DFT results

We ran PBE0-D3(BJ) on r2SCAN+rVV10 geometries on the reaction Si-O + H2O → Si-OH + H-O of one molecule with one Si-O bond in methyl-terminated OSG (SiCOH) with Me/Si ≈ 0.67 (Si$_{27}$C$_{18}$O$_{45}$H$_{54}$ cell) (one scissile bond of 1.63 Å selected for a low-lying transition state, with 4 O around the target Si and 2 Si around the leaving O, whose other bond is at 126° to it) (remark: barely checked against measurements; the glass is a bond-switching model; probably about 0.2 eV too low, to judge by coupled cluster on molecules) and found that its ΔE‡ (relative to the separated gas molecule and glass) is 0.94 eV and its reaction barrier measured from the molecule's most stable state beside the bond is 1.35 eV. When the reaction [CHO2]* + Ru(tmm)(CO)3 → [CHO2]Ru(tmm)(CO)2* + CO (Ru(tmm)(CO)3 = tricarbonyl(trimethylenemethane)ruthenium) at a full inhibitor layer of HCOOH (bound by HCOOH + OH* → CHO2* + H2O; 1.4 per nm²), less one molecule per cell, on methyl-functionalized amorphous SiO$_{2}$ (model of SiOCH) with 2.8 Si-CH$_{3}$/nm² and 1.4 OH/nm² (slab cell with a surface area of 1.45 nm²) is calculated with HSE06-D3(BJ)//r2SCAN+rVV10 (remark: not checked against measurements; from a constrained structure, not a true saddle; one patch of a glass that a learned potential made; the slab may have a lower form), the ΔE$_{TS}$ (vs. separated reactants) is 1.39 eV and the barrier height measured from the adsorbed state is 1.98 eV. When the reaction [C5H4N]* + Ru(EtCp)2 → EtCp* + [C5H4N]Ru(EtCp)* (Ru(EtCp)2 = bis(ethylcyclopentadienyl)ruthenium) at a full inhibitor layer of pyridine (bound by pyridine → C5H4N* + ½ H2; 4.7 per nm²) on clean W(110) (slab cell with a surface area of 1.48 nm²) is calculated with rev-vdW-DF2//r2SCAN+rVV10 (remark: not checked against measurements; from a constrained structure, not a true saddle), the ΔE$_{TS}$ (vs. separated reactants) is 5.40 eV and the barrier height measured from the adsorbed state is 6.05 eV. When the reaction Si-O + HBr → Si-Br + H-O of one molecule with one Si-O bond in Si$_{22}$C$_{22}$O$_{33}$H$_{66}$ model of organosilicate glass (SiCOH) with a methyl-to-silicon ratio of 1 (lowest value found among bonds of this type) is calculated with r2SCAN on r2SCAN+rVV10 geometries (remark: barely checked against measurements; the glass is a bond-switching model; probably about 0.2 eV too low, to judge by coupled cluster on molecules), the ΔE‡ (relative to the separated gas molecule and glass) is 1.04 eV.